compound & symmetry & functional & remark & E$_f$ [eV/atom] \\
\hline
Sr2OBr2 & Ibam & r2SCAN & - & -2.76 \\
strontium magnesium phosphide (SrMg$_2$P$_2$) & #164 & PET-OMAD-S+D3(BJ) (machine-learned potential) & - & -1.01 \\
Na3TaSe4 & I-42m & HSE06 & - & -1.08 \\
Pt$_2$AgGa$_2$ intermetallic & #164 & RPA@PBEsol & doubtful: it includes the strain energy of another functional's geometry & -0.41 \\
Tl$_2$LaAcSe$_2$S$_2$ & #10 & MACE-MPA-0 (machine-learned potential) & - & -1.49 \\
Ti$_6$InPb intermetallic & #200 & PET-OMAD-S (machine-learned potential) & - & -0.14 \\
BaCa3ZnAg & Imm2 & r2SCAN & - & -0.15 \\
magnesium lead zinc selenide (MgPb$_2$Zn$_2$Se$_5$) & #119 & LDA & - & -0.54 \\
Ti$_2$Ru$_3$AgAl$_2$ intermetallic & #123 & r²SCAN+SOC & - & -0.68 \\
Be3Cu5S6Se2 & P3m1 & r2SCAN & - & -0.57 \\
ZrNi6Si4 & P-6m2 & PBEsol & - & -0.75 \\
RbNaBr2 & P4/nmm & BEEF-vdW & - & -1.81 \\
Ga4CO4 & Cmc21 & SevenNet-0+D3(BJ) (machine-learned potential) & - & -1.35 \\
Ca$_2$SiAl & #63 & HSE06 & - & -0.33 \\
Ta$_2$Ru intermetallic & #139 & r2SCAN & - & -0.33 \\
RbLiCaSe₂ & I4̄m2 & PBEsol & - & -1.40 \\